Calculated properties

r2SCAN run on Zr2BiAs (R-3m) finished: elastic constant C13 = 78.68 GPa, elastic constant C33 = 158.8 GPa, elastic constant C44 = 77.53 GPa, Poisson's ratio (Hill average) = 0.276, longitudinal speed of sound in a polycrystal = 4.555 km/s, transverse speed of sound in a polycrystal = 2.532 km/s